Computed values

When Ge3Sn in P-4m2 (+2.4% uniaxial strain along [110]) is calculated with TPSS, the density of states within about 0.2 eV of the Fermi level is 0.064 states/eV per atom, the energy relative to the unstrained cell is 3.154 meV/atom and the uniaxial stress, positive in tension is 1.586 GPa. When a 2D form of WMoS4 is calculated with PET-OMat-S+D3(BJ) (machine-learned potential), the mean in-plane Young's modulus of the sheet is 128.2 N/m. We ran GGA-PBEsol on TiZn2Ge in P4/mmm and found that its density is 7.214 g/cm³, its mean distance to the nearest neighbour is 2.682 Å, its lattice constant a is 3.793 Å, its lattice constant c is 4.020 Å and its mean distance from the Ti site to its 12 nearest neighbours is 2.736 Å. We ran GGA-PBEsol on HfGeO4 in I-4m2 (on the lattice of HfTiO4) and found that its calculated smallest direct gap is 3.029 eV. We ran r2SCAN+D3(BJ) on NbNBr in Pmn21 (+1.5% uniaxial strain along [100]) and found that its calculated band gap is 0.00 eV. When B2NP in C2/m is calculated with r²SCAN (remark: doubtful: it includes the strain energy of another functional's geometry), the formation energy is -0.33 eV per atom. When Sn2Ge3S5 in C2/m is calculated with GGA-PBEsol, the calculated band gap is 0.00 eV. We ran r²SCAN on HfGe2SiO8 in Pm and found that its calculated band gap is 2.52 eV. When Co3Cu in P-6m2 is calculated with GGA-PBE, the density of states within about 0.2 eV of the Fermi level is 1.034 states/eV per atom, the mean Fermi velocity is 2.707 10⁵ m/s, the spin polarisation near the Fermi level is -68.15 %, the largest spin moment on one atom is 1.602 μB, the Drude plasma energy (mean over directions) is 5.739 eV and the Drude plasma energy (in the basal plane) is 5.986 eV. When Y6ScInN8 in C2/m (under uniaxial strain of +0.75% in the [001] direction) is calculated with GGA-PBE, the longest distance from Y to its first shell of neighbours is 2.465 Å and the mean transverse strain is -0.163 %. We ran LDA on Ge5SSeTe3 in Cm (under uniaxial strain of +3% in the [010] direction) and found that its mean electron effective mass is 0.18 electron masses. When HFeO2 in P-1 (external pressure of 2 GPa) is calculated with revTPSS (remark: doubtful: the cell isn't fully relaxed), the mean electron effective mass is 4.92 electron masses. We ran GGA-PBE on GaAs in Fm-3m (in the unit cell of InAs) and found that its density of states within about 0.2 eV of the Fermi level is 0.725 states/eV per atom and its mean Fermi velocity is 8.198 10⁵ m/s. When La2ScTaO7 in Cmmm (in the unit cell of La2YTaO7) is calculated with GGA-PBE, the mean distance to the nearest neighbour is 2.168 Å and the mean distance from the Sc site to its 8 nearest neighbours is 2.515 Å. We ran r²SCAN on Cs2PbSnBr6 in Fm-3m (ε = +1.6% along [001], all other strain components zero) and found that its mean electron effective mass is 0.20 electron masses. When Mg4STe3 in P-4m2 is calculated with GGA-PBE (remark: without LO-TO splitting), the highest zone-center phonon frequency is 306 cm⁻¹.